First-principles data

## Ga2Sc3Zn(010) (Cmcm)
r2SCAN meta-GGA results
surface energy γ: 1.13 J m⁻²

## La5Pb2Sb (Pbam), (100) surface
r2SCAN+rVV10 results
surface energy γ: 0.97 J m⁻²